Calculated properties

Compound; Space group; System; Method; Remark; Result
silicon (100)-(2×1) surface with one NH2 group and one hydrogen atom per dimer and the groups lined up on one side of the row; -; "band of the antisymmetric C-H stretch of CH3 bonded to N (the lower in wavenumber of 2 such; 3 modes per cell) at the reacting site after the step N-H* + Hf(NEtMe)4 → N-Hf(NEtMe)3* + HNEtMe, 1.2 nm² cell"; r2SCAN+rVV10; "not checked against measurements; the product may have lower forms"; infrared intensity per cell for polarization perpendicular to the surface 36 km/mol
substitutional nitrogen (N_O) near the interface in an amorphous Al2O3-on-InGaZnO4 stack, both layers amorphous; -; 6.6 Å into the amorphous InGaZnO4 from interface 2, at a site bonded to 2 Ga + 1 In + 1 Zn; hybrid DFT (HSE06); "one site in one model; a metastable level; the glass itself may hold the carrier; includes a wider rearrangement of the stack; not converged with the cell's size; an unsure charge correction; its depth differs with its charge; this method missed its lab check"; "trap energy ET − EV for the +2/+1 transition, with respect to the a-Al2O3 valence band 1.86 eV; trap level (+2/+1) below EC of a-Al2O3 3.57 eV"
(0001) surface of β-Si3N4 with NH2 and NH coverages of 6.0 and 6.0 nm⁻²; -; "C atom (in a molecule with no bond to the surface; bonded to 3 C and Ru; one of 2 alike) of intact adsorbed Ru(EtCp)2, coverage 0.67 per nm²"; r2SCAN+rVV10; -; "shortest C–C bond 1.43 Å; largest bond length d(C–C) 1.49 Å; bonded C–Ru distance 2.18 Å; height relative to the topmost heavy atom of the surface before adsorption 3.5 Å"
bare W(110) surface; -; "N atom (in C8H21N2Si; bonded to 2 C and Si) of reacted SiH2(NEt2)2 (split into C8H21N2Si (on W) and H (on W)), coverage 0.67 per nm²"; RPBE ΔSCF on r2SCAN+rVV10 geometries; "not checked against measurements; other products may be lower"; core-level N 1s binding-energy shift (relative to N bonded to 2 C and Si in gaseous SiH2(NEt2)2, after adding the adsorbate-free surface's work function) -0.42 eV
Au monomer on Rh(100); -; -; DFT-PBEsol; the same calculation in r2SCAN+rVV10 missed its lab check on metal adatoms; ΔE_ads from the free atom (negative = exothermic) -3.852 eV
initially bare TiN(100), after adding 8.4 Cl per nm²; -; one impact of a neutral 25 eV Ar atom, incident along the normal, on a line that passes 1.36 Å from Cl 2.2 Å above the top and 1.01 Å from N 0.3 Å below the top, slab at 0 K, depths below the host's highest atom, negative above it; r2SCAN molecular dynamics; one trajectory, not a mean; "increase in potential energy at t = 1.2 fs -0.03 eV; increase in potential energy at t = 7.1 fs 0.05 eV; increase in potential energy at t = 13 fs 0.74 eV; increase in potential energy at t = 19.2 fs 3.51 eV; increase in potential energy at t = 25.9 fs 6.10 eV; increase in potential energy at t = 33.3 fs 4.46 eV"
reaction Mo(CH2CHCH2)Cp(CO)2* → Mo(CH2CHCH)Cp(CO)2* + H* on Mo(110) precovered with 9.1 CO per nm²; -; 1.75 nm² cell; r2SCAN+rVV10//rev-vdW-DF2; the same calculation in rev-vdW-DF2 missed its lab check on clean surfaces' barriers; "forward activation barrier from the adsorbed reactant 0.54 eV; ΔETS relative to the clean surface (gas-phase reference for both) 1.98 eV"
w-Zn0.67Mg0.33O:Ca with Ca at 16.7% of cation sites; -; stress-free, one quasi-random Zn24Mg16Ca8O48 cell, uniform polarization reversal through the layered hexagonal structure; r2SCAN+rVV10; "this method missed its lab check; probably an upper bound; real films switch at far lower fields"; "forward-switching intrinsic Ec, from the steepest gradient of the energy–polarization path 6.5 MV/cm; intrinsic coercive field from max. dE/dP along the path, backward switching 7.4 MV/cm"
vacuum-separated Hf0.5Zr0.5O2 (101) slab containing 8 cation planes and constructed from the non-centrosymmetric orthorhombic structure (space group Pca2_1); -; polar axis c, Hf and Zr in alternate planes, with 1 × (OH⁻ added on the positive face and H⁺ added on the negative face) per 37 Å² cell; LDA on r2SCAN+rVV10 geometries; "not checked against measurements; the bare film is only metastable"; reaction energy ΔE per +/− charge pair deposited on the surfaces of the adsorbate-free slab, with H2O as reactant (negative if downhill) -3.217 eV
the reaction Ru(EtCp)2* → Ru(cyclo[C(CH2CH3)CCHCHCH])(EtCp)* + H* on Ru(10-15) precovered with 5.9 CO per nm²; -; 1.69 nm² cell; harmonic transition-state theory on optB88-vdW//rev-vdW-DF2; "the same calculation in rev-vdW-DF2 missed its lab check on clean surfaces' barriers; an adsorbate's ring lies on the surface, and has nearly left its metal; the barrier may be too low, as DFT didn't follow the whole path; may be too fast, as any rise to the separated fragments isn't counted"; "log10 of the rate constant of the forward reaction in s⁻¹ at 200 °C 11.6; log10 of the rate constant of the forward reaction in s⁻¹ at 300 °C 11.9; log10 of the rate constant of the forward reaction in s⁻¹ at 400 °C 12.1"
amorphous In-Ga-Zn oxide (In:Ga:Zn = 10:1:1); -; "O atom (bonded to 3 In; 3.34 Å from the defect) at interstitial H (charge -1; as H on metal; nearest metals In at 1.8 Å, In at 2.8 Å, Zn at 2.9 Å, Ga at 3.2 Å and In at 3.2 Å)"; LAK on r2SCAN geometries; "such values missed their lab check; a learned potential made the glass; usually not the lowest form at this charge; includes a lasting rearrangement of the glass"; ¹⁷O quadrupole coupling constant (C_Q) 4.76 MHz
am-SiO2 with a surface OH concentration of 4.1 per nm²; -; "Nb atom (in F3Nb; bonded to 3 F, and to 3 O of the surface) of the adsorbed product of the step O-H* + O-NbF4* → (O)2NbF3* + HF (earlier: NbF5 monomer binds at O-H and loses F as HF), coverage 0.69 per nm²"; r2SCAN ΔSCF on r2SCAN+rVV10 geometries; "not checked against measurements; one small patch, and a learned potential made the glass; the surface is metastable, as it has a lower form; the product may have lower forms; less sure for a transition metal in a compound"; Nb 3d5/2 BE shift, initial-state part (reference: Nb bonded to 5 F in gas-phase NbF5) -0.75 eV
IrO2; P42/mnm, tetragonal; vacancy-mediated Zr diffusion, on Ir's site, paired with a vacancy of Ir, rich limits set by the pure elements or spontaneous vacancies, ignoring other compounds; optB86b-vdW on r2SCAN geometries; "the same calculation in r2SCAN missed its lab check; a structure wasn't relaxed in its final electronic state; diffusion in real samples may be far faster"; "diffusion activation energy at the equilibrium vacancy concentration under Ir-rich conditions 7.57 eV; diffusion activation energy at the equilibrium vacancy concentration under O-rich conditions 4.73 eV"
zircon-type HfSiO4; -; Fe replacing Hf, net spin 5 μB at charge -1 and 4 μB at charge -2; DFT (r2SCAN); such values missed their lab check; "luminescence band width at 0 K for capture of an electron by the defect with charge -1 0.54 eV; full width at half maximum of the emission band at 0 K for hole capture at charge -2 0.54 eV"
wurtzite GaN co-doped with Ca (16.7% of cation sites) and Zr (16.7% of cation sites); -; (0001) film at +2% biaxial strain, one quasi-random Ga32Ca8Zr8N48 cell; DFT (LDA); not checked against measurements; electromechanical coupling factor kt² 15.3 %
β-ZrF4(100); -; reaction Zr(OiPr)* + 3 F* → Zr vacancy + ZrF3(OiPr)(g) at a top Zr atom (originally bonded to 6 F), 1.54 nm² cell; r2SCAN+rVV10; not checked against measurements; desorption energy of the volatile etch product 3.98 eV
amorphous In-Zn oxide (In:Zn = 1:5); -; "Zn atom (bonded to 4 O; 2.35 Å from the defect) (the lower in coupling of 2 such) at interstitial H (charge -1; as a hydroxyl; nearest metals Zn at 2.3 Å, Zn at 2.3 Å, Zn at 2.6 Å, In at 2.6 Å and In at 2.6 Å)"; HSE06 on r2SCAN geometries; "such values missed their lab check; a learned potential made the glass; metals trap two of the electrons, and in HSE06 such forms are almost never as stable as charge +1"; QCC C_Q for Zn-67 -30.9 MHz
rock salt GaN with Be on 12.5% of the cation sites and Si on 12.5% of the cation sites; -; stress-free, one quasi-random Ga36Be6Si6N48 cell; r2SCAN+rVV10; -; "effective coordination of N atoms 4.9; mean interatomic distance from N to its bonded neighbors 1.999 Å"
clean GaAs(110); -; intact adsorbed Si(OEt)4, coverage 0.74 per nm²; r2SCAN on r2SCAN+rVV10 geometries; -; adsorbate-induced vacuum level shift relative to the adsorbate-free surface -1.35 eV
Ir(111) slab with a p(2×2) array of O adatoms in threefold fcc positions (¼ monolayer); -; "surface Ir atom (bonded to H and 9 Ir, and to Si of the adsorbate; 1.1 Å below the adsorbate-free surface's top heavy atom) beside reacted SiH2(NMe2)2 (split into C4H12N2Si (on Ir and O), H (on O) and H (on Ir)), coverage 0.98 per nm²"; r2SCAN+rVV10; other products may be lower; "bonded Ir–H distance 1.78 Å; shortest Ir–Ir bond 2.71 Å; largest bond length d(Ir–Ir) 2.81 Å; substrate–adsorbate bond distance d(Ir–Si) 2.30 Å"
insertion reaction TiCl4 + GeH2 → Ti(GeH2Cl)Cl3 in the gas phase; -; -; ωB97M-V//ωB97X-D3(BJ); "this method missed its lab check on transition metals' reaction enthalpies; the bond is only partly broken in the product"; "H(products) − H(reactants) at 298 K -93.0 kJ mol⁻¹; ΔGr at 1 bar and 100 °C -39.7 kJ mol⁻¹; ΔGr at 1 bar and 200 °C -25.0 kJ mol⁻¹; ΔGr at 1 bar and 300 °C -10.3 kJ mol⁻¹; ΔGr at 1 bar and 400 °C 4.3 kJ mol⁻¹"
a-In-Zn-O (cation ratio In:Zn = 5:1); -; O atom (bonded to 4 In at 2.12 to 2.35 Å), defect-free, quenched sample 7; r2SCAN with semicore states; "such values missed their lab check; a learned potential made the glass"; ¹⁷O quadrupole coupling constant (C_Q) 1.99 MHz
In on W's site in amorphous W4N; -; mean over sites; RPBE on r2SCAN geometries; "not checked against measurements; a learned potential made the glass; only 1 site gave a value; sites were chosen for an easy hop of the host's atom"; "energy barrier for hopping into an adjacent W vacancy 0.24 eV; vacancy-mechanism activation energy referenced to W self-diffusion, ΔEm − Eb with Eb positive for attraction -1.77 eV"
Y2O3 glass; -; one N2 molecule; transition-state theory on rev-vdW-DF2 on r2SCAN+rVV10 geometries; "not checked against measurements; a learned potential made the glass; uncertain by an order of magnitude or more; a real film may be far more permeable; in some cells the gas is partly an ion, which semilocal DFT favours, or a lower path may be missing, or one of the path's saddles is unconfirmed, so the barrier may be too low"; "lg P at 25 °C (permeability P in mol/(m·s·Pa), dilute permeant, median over 5 cells) -72.5; lg P at 200 °C (permeability P in mol/(m·s·Pa), dilute permeant, median over 5 cells) -51.6; lg P at 400 °C (permeability P in mol/(m·s·Pa), dilute permeant, median over 5 cells) -40.9"
HfC; Fm-3m, cubic; In replacing Hf; PBEsol on r2SCAN geometries; not checked against measurements; solution energy of In relative to bulk In and bulk Hf 6.37 eV
bixbyite In2O3; -; Se replacing O, charge +1, spin 1/2, about C1 symmetry; DD-PBE0 on HSE06 geometries; this charge is never the stable one; "sum of In atomic spin populations 0.04 electrons; sum of O atomic spin populations 0.55 electrons; sum of Se atomic spin populations 0.41 electrons"
gaseous GaCl(OEt); -; name: chloro(ethoxo)gallium; binary-encounter-Bethe (BEB) theory on G0W0 levels//ωB97X-D3(BJ); not checked against measurements; electron impact energy at maximum σ_ion 76 eV
interstitial fluorine just below the Co/Si-terminated (100) surface of CoSi; -; 1.3 F atoms/nm², most stable site 2.15 to 4.3 Å deep; rev-vdW-DF2; -; "lowest of the three vibrational frequencies of F (host atoms fixed) 197 cm⁻¹; ν_mid(F) (middle of 3 modes, fixed host) 309 cm⁻¹; frequency ν of the stiffest of the three localized F modes with the host held fixed 484 cm⁻¹"
InAs; F-43m, cubic; in uniaxial strain normal to (110), lateral lattice held; DFT (r2SCAN); -; "strain energy at 1.2% tensile strain 1.3 meV atom⁻¹; strain energy at 3% tensile strain 7.8 meV atom⁻¹; strain energy at 6% tensile strain 29.6 meV atom⁻¹; strain energy at 9% tensile strain 63.1 meV atom⁻¹; strain energy at 12% tensile strain 105.8 meV atom⁻¹; strain energy at 15% tensile strain 155.8 meV atom⁻¹"
H2O2 + Cd(OH)(TeH)(H2O)2 reaction yielding H2O + Cd(OH)(OTeH)(H2O)2 in water; -; undissociated molecules at 1 mol/L in pure water, no explicit solvent; r2SCAN-D4/SMD//B3LYP-D4; checked against only a few measurements; Gibbs free energy of reaction at 25 °C -151.8 kJ mol⁻¹
monoclinic ZrO2; -; F-Si pair (F_O–Si_Zr), charge -1, on the O site with 4 Zr at 2.15 to 2.27 Å, atom: F with 3 Zr at 2.19 to 2.29 Å, 3 O at 2.44 to 2.59 Å and 1 Si at 2.71 Å, part of the defect; r2SCAN ΔSCF; such values missed their lab check, which had only other elements; "F 1s core-level shift with respect to F_O in the +1 charge state -0.86 eV; F 1s initial-state CLS vs. F_O (q = +1) -0.62 eV; core-hole screening contribution to the F 1s binding-energy shift with respect to substitutional F_O with charge +1 -0.24 eV"
WS2 (2H polytype, P63/mmc) containing 7.7×10²⁰ I atoms per cm³ on 2.08% of its S lattice sites; -; bulk layered crystal, periodic array of neutral dopants, at the undoped r2SCAN+rVV10 lattice, no spin-orbit coupling; TASK on r2SCAN+rVV10 geometries; "not checked against measurements; its carriers are neither clearly free nor bound"; electron–dopant coupling strength (RMS matrix element × cell volume, Δk = 0.66 Å⁻¹, 0.00 eV from the CB edge) 67 eV Å³